Computed values

indium(I) iodide (InI) in Cmcm; optB86b-vdW; formation energy -0.5 eV/atom; vs experiment: formation enthalpy = -0.601 eV/atom (298 K)
cobalt(II) telluride (CoTe) in P63/mmc; r2SCAN; formation energy 0.0 eV/atom; vs experiment: formation enthalpy = -37.6 kJ/mol (NiAs type, 298 K)
Li2Zr3N4 in P3m1; PBEsol; formation energy -1.5 eV/atom
Fe2PtAl2 in I4/mmm; r2SCAN; formation energy -0.5 eV/atom
zircon-type LuVO4 in I41/amd; r2SCAN; formation energy -3.2 eV/atom
BN in F-43m; r2SCAN; formation energy -1.3 eV/atom; vs experiment: formation enthalpy = -266.1 kJ/mol (cubic (c-BN), 298 K)
Sc3InO6 in Pcca; r2SCAN; formation energy -3.3 eV/atom
ScAlW3O12 in P213; r2SCAN; formation energy -2.7 eV/atom
Na4YSb3Te8 in P4332; r2SCAN; formation energy -0.8 eV/atom
Cs2MnAl(CN)6 in Fm-3m; r2SCAN+rVV10; formation energy -0.5 eV/atom
Ti4Nb2V2Re4Hg3 in Cmmm; r2SCAN; formation energy -0.3 eV/atom
Li4Sn in I4/m; r2SCAN+rVV10; formation energy -0.4 eV/atom
Zn14InGa3O20 in P2/m; PBEsol; formation energy -1.6 eV/atom
In9Se8 in P63/mmc, NSP calculation; r2SCAN+rVV10; formation energy -0.5 eV/atom
Co2ZnGa4Si in P2; r2SCAN+rVV10; formation energy -0.2 eV/atom
LiVO2 in Fd-3m; r2SCAN; formation energy -2.5 eV/atom
KNb8O14 in Pbam; r2SCAN; formation energy -2.7 eV/atom
Tm2O2Te in I4/mmm; r2SCAN; formation energy -3.3 eV/atom
Cd3I5 in C2/m; r2SCAN+rVV10; formation energy -0.6 eV/atom
KTaMoO6 in Cc; HSE06; formation energy -2.4 eV/atom
Ta2ReCoAl2 in C2/m; r2SCAN; formation energy -0.3 eV/atom
Tl2Hf5N4 in R-3m; r2SCAN; formation energy -1.3 eV/atom
In2SbSe2 in C2/m; r2SCAN+rVV10; formation energy -0.5 eV/atom
Li2H4TeO6 in C2/m; r2SCAN+rVV10; formation energy -1.4 eV/atom
Mn5Si3 in P63/mcm; HSE06; formation energy -0.1 eV/atom; vs experiment: formation enthalpy = -231 kJ/mol (298 K)
NiV3O9 in P-1; r2SCAN; formation energy -2.2 eV/atom
Ba3Hf5O13 in Pmma; r2SCAN; formation energy -3.6 eV/atom
Ca7CdO8 in P4/mmm; r2SCAN; formation energy -3.0 eV/atom
RbOH in Cmc21; r2SCAN; formation energy -1.4 eV/atom; vs experiment: RbOH (P21/m): formation enthalpy = -418.8 kJ/mol (single crystal, 298 K)
TiCuH in P4/nmm; r2SCAN+rVV10; formation energy -0.3 eV/atom
BaLaScRuSiO3 in P4/nmm; PBEsol; formation energy -2.5 eV/atom
GeSi9 in C2221; r2SCAN+rVV10; formation energy 0.1 eV/atom